DFT results

According to DFT (r2SCAN), WLi₂O₄-IV has a field gradient Vzz (Li) of 0.113 ×10²¹ V/m², a field gradient's asymmetry (Li) of 0.65, a quadrupole coupling size (Li) of 0.109 MHz, a highest NQR line (Li) of 0.058 MHz, a field gradient Vzz (W) of -22.9 ×10²¹ V/m² and a field gradient's asymmetry (W) of 0.85.